{"formula": "theta-TaN", "sg": "P-6m2", "case": "N 1s core level, reference: TiN, in space group 225", "xc": "r2SCAN", "E_B referred to the Fermi level [eV]": 397.95, "ΔBE [eV]": 0.78, "core-level shift excluding final-state screening [eV]": 0.36, "core-level shift due to final-state effects [eV]": 0.42}
{"formula": "MoRu3", "sg": "P-6m2", "case": "Ru 3d core level, reference: ruthenium, in space group 194", "xc": "r2SCAN", "E_B referred to the Fermi level [eV]": 279.80, "ΔBE [eV]": -0.20, "core-level shift excluding final-state screening [eV]": -0.21, "core-level shift due to final-state effects [eV]": 0.01}
{"formula": "Al12Mo", "sg": "Im-3", "case": "Al 2p3/2 core electrons", "xc": "HSE06", "E_B referred to the Fermi level [eV]": 72.41}
{"formula": "Hf2Pt9In", "sg": "P4/mmm", "case": "In 3d core level, reference: indium, in space group 139", "xc": "r2SCAN", "E_B referred to the Fermi level [eV]": 443.91, "ΔBE [eV]": 0.01, "core-level shift excluding final-state screening [eV]": -0.33, "core-level shift due to final-state effects [eV]": 0.34}
{"formula": "L10 FePt", "sg": "P4/mmm", "case": "Fe 2p core level, reference: LaFePO, in space group 129", "xc": "r2SCAN", "E_B referred to the Fermi level [eV]": 707.40, "ΔBE [eV]": 0.60, "core-level shift excluding final-state screening [eV]": 0.74, "core-level shift due to final-state effects [eV]": -0.15}
{"formula": "Nb3Ni2Si", "sg": "Fd-3m", "case": "Si 2p core level, reference: silicon, in space group 227", "xc": "r2SCAN", "E_B referred to the Fermi level [eV]": 98.85, "ΔBE [eV]": 0.06, "core-level shift excluding final-state screening [eV]": 0.15, "core-level shift due to final-state effects [eV]": -0.09}
{"formula": "Heusler TiCo2Si", "case": "Co 2p core electrons, reference: CoTe2, in space group 164", "xc": "r2SCAN", "E_B referred to the Fermi level [eV]": 778.72, "ΔBE [eV]": 0.66, "core-level shift excluding final-state screening [eV]": 0.60, "core-level shift due to final-state effects [eV]": 0.06}
{"formula": "Bi2Sn2Hg", "sg": "I4/mmm", "case": "Bi 4f core electrons, reference: bismuth, in space group 166", "xc": "r2SCAN", "E_B referred to the Fermi level [eV]": 156.90, "ΔBE [eV]": -0.10, "core-level shift excluding final-state screening [eV]": 0.17, "core-level shift due to final-state effects [eV]": -0.27}
{"formula": "Ti7AlN8", "sg": "Fm-3m", "case": "Al 2p core electrons, reference: aluminium, in space group 225", "xc": "r2SCAN", "E_B referred to the Fermi level [eV]": 74.75, "ΔBE [eV]": 2.05, "core-level shift excluding final-state screening [eV]": 1.00, "core-level shift due to final-state effects [eV]": 1.05}
{"formula": "TiHfN2", "sg": "P4/mmm", "case": "N 1s core electrons, reference: TiN, in space group 225", "xc": "r2SCAN", "E_B referred to the Fermi level [eV]": 397.40, "ΔBE [eV]": 0.23, "core-level shift excluding final-state screening [eV]": 0.16, "core-level shift due to final-state effects [eV]": 0.07}
{"formula": "τ-MnAl", "sg": "P4/mmm", "case": "Mn 2p core level, reference: ferromagnetic MnP, in space group 62", "xc": "r2SCAN", "E_B referred to the Fermi level [eV]": 638.38, "ΔBE [eV]": -0.32, "core-level shift excluding final-state screening [eV]": -0.72, "core-level shift due to final-state effects [eV]": 0.40}
{"formula": "Cu2GeS3", "sg": "Imm2", "case": "S 2p core electrons, reference: 2H-TaS2, in space group 194", "xc": "r2SCAN", "E_B referred to the Fermi level [eV]": 162.63, "ΔBE [eV]": 1.82, "core-level shift excluding final-state screening [eV]": 1.53, "core-level shift due to final-state effects [eV]": 0.28}
{"formula": "HfTi7N8", "sg": "Fm-3m", "case": "Hf 4f core level, reference: hafnium, in space group 194", "xc": "r2SCAN", "E_B referred to the Fermi level [eV]": 14.66, "ΔBE [eV]": 0.46, "core-level shift excluding final-state screening [eV]": 0.03, "core-level shift due to final-state effects [eV]": 0.44}
{"formula": "Y3Ir2Ge3", "sg": "Cmcm", "case": "Ge 3d core level, reference: germanium, in space group 227", "xc": "r2SCAN", "E_B referred to the Fermi level [eV]": 28.49, "ΔBE [eV]": -0.87, "core-level shift excluding final-state screening [eV]": -0.57, "core-level shift due to final-state effects [eV]": -0.29}
{"formula": "Ti8ON7", "sg": "Fm-3m", "case": "Ti 2p core electrons, reference: titanium, in space group 194", "xc": "r2SCAN", "E_B referred to the Fermi level [eV]": 454.75, "ΔBE [eV]": 0.95, "core-level shift excluding final-state screening [eV]": 1.03, "core-level shift due to final-state effects [eV]": -0.08}
{"formula": "Y2B3C2", "sg": "Cmmm", "case": "Y 3d core level, reference: yttrium, in space group 194", "xc": "r2SCAN", "E_B referred to the Fermi level [eV]": 155.40, "ΔBE [eV]": -0.40, "core-level shift excluding final-state screening [eV]": -0.88, "core-level shift due to final-state effects [eV]": 0.47}
{"formula": "Pa2Ni3ZnGe4", "sg": "P-4m2", "case": "Ge 3d core level, reference: germanium, in space group 227", "xc": "r2SCAN", "E_B referred to the Fermi level [eV]": 28.79, "ΔBE [eV]": -0.57, "core-level shift excluding final-state screening [eV]": -0.29, "core-level shift due to final-state effects [eV]": -0.28}
{"formula": "YRh2Ge2", "sg": "I4/mmm", "case": "Y 3d5/2 core level", "xc": "HSE06", "E_B referred to the Fermi level [eV]": 155.60}
{"formula": "D022 Pt3V", "case": "Pt 4f core electrons, reference: platinum, in space group 225", "xc": "r2SCAN", "E_B referred to the Fermi level [eV]": 71.51, "ΔBE [eV]": 0.44, "core-level shift excluding final-state screening [eV]": 0.11, "core-level shift due to final-state effects [eV]": 0.33}
{"formula": "Co2Si", "sg": "Pnma", "case": "Co 2p core electrons, reference: CoTe2, in space group 164", "xc": "r2SCAN", "E_B referred to the Fermi level [eV]": 778.15, "ΔBE [eV]": 0.09, "core-level shift excluding final-state screening [eV]": 0.29, "core-level shift due to final-state effects [eV]": -0.20}
{"formula": "W2C", "sg": "Pbcn", "case": "C 1s core level, reference: graphite, in space group 194", "xc": "r2SCAN", "E_B referred to the Fermi level [eV]": 283.66, "ΔBE [eV]": -0.74, "core-level shift excluding final-state screening [eV]": 0.33, "core-level shift due to final-state effects [eV]": -1.06}
{"formula": "SnHgCu2Se2S2", "sg": "C2", "case": "S 2p core electrons, reference: 2H-TaS2, in space group 194", "xc": "r2SCAN", "E_B referred to the Fermi level [eV]": 161.92, "ΔBE [eV]": 1.11, "core-level shift excluding final-state screening [eV]": 1.15, "core-level shift due to final-state effects [eV]": -0.04}
{"formula": "blue gold (In2Au)", "case": "In 3d core electrons, reference: indium, in space group 139", "xc": "r2SCAN", "E_B referred to the Fermi level [eV]": 444.15, "ΔBE [eV]": 0.25, "core-level shift excluding final-state screening [eV]": 0.07, "core-level shift due to final-state effects [eV]": 0.17}
{"formula": "Al5Mo", "sg": "P6322", "case": "Mo 3d core electrons, reference: molybdenum, in space group 229", "xc": "r2SCAN", "E_B referred to the Fermi level [eV]": 227.13, "ΔBE [eV]": -0.77, "core-level shift excluding final-state screening [eV]": -0.66, "core-level shift due to final-state effects [eV]": -0.11}
{"formula": "Nb2C", "sg": "P-3m1", "case": "C 1s core level", "xc": "HSE06", "E_B referred to the Fermi level [eV]": 282.39}
{"formula": "CsCl-type RhIn", "sg": "Pm-3m", "case": "In 3d core level, reference: indium, in space group 139", "xc": "r2SCAN", "E_B referred to the Fermi level [eV]": 444.05, "ΔBE [eV]": 0.15, "core-level shift excluding final-state screening [eV]": -0.07, "core-level shift due to final-state effects [eV]": 0.22}
{"formula": "fluorite-type PtSn2", "sg": "Fm-3m", "case": "Pt 4f7/2 core level", "xc": "HSE06", "E_B referred to the Fermi level [eV]": 71.05}
{"formula": "Zn5V", "sg": "Cmmm", "case": "Zn 2p core electrons, reference: zinc, in space group 194", "xc": "r2SCAN", "E_B referred to the Fermi level [eV]": 1021.82, "ΔBE [eV]": 0.02, "core-level shift excluding final-state screening [eV]": 0.09, "core-level shift due to final-state effects [eV]": -0.07}
{"formula": "AlCu3", "sg": "Pmmn", "case": "Al 2p core electrons, reference: aluminium, in space group 225", "xc": "r2SCAN", "E_B referred to the Fermi level [eV]": 72.53, "ΔBE [eV]": -0.17, "core-level shift excluding final-state screening [eV]": -0.43, "core-level shift due to final-state effects [eV]": 0.25}
{"formula": "Sc2Sr2Si2O", "sg": "I4/mmm", "case": "Sc 2p core electrons, reference: scandium, in space group 194", "xc": "r2SCAN", "E_B referred to the Fermi level [eV]": 399.19, "ΔBE [eV]": 0.89, "core-level shift excluding final-state screening [eV]": 0.54, "core-level shift due to final-state effects [eV]": 0.34}
{"formula": "Ce3Tl", "sg": "Pm-3m", "case": "Tl 4f7/2 core level", "xc": "HSE06", "E_B referred to the Fermi level [eV]": 115.81}
{"formula": "AlB2-type NbB2", "sg": "P6/mmm", "case": "Nb 3d5/2 core level", "xc": "HSE06", "E_B referred to the Fermi level [eV]": 202.82}